Within r2SCAN, an excess Ir atom in non-crystalline MgAl2O4 (in the +3 charge state, mean over the most stable site of each cell) (remark: this method missed its lab check; a learned potential made the glass) is found to have a distance from Ir to its nearest atom of 2.03 Å. Within r2SCAN, an extra Ir atom in amorphous SiOCN with 11% H (charge -1, mean over cells' lowest sites) (remark: this method missed its lab check; the glass is a bond-switching model) is found to have a distance from Ir to its nearest atom of 1.89 Å. an excess Ir atom in non-crystalline Zn2SiO4 (in the -1 charge state, mean over the most stable site of each cell) was studied in r2SCAN (remark: this method missed its lab check; a learned potential made the glass), where its distance from Ir to its nearest atom equals 2.02 Å.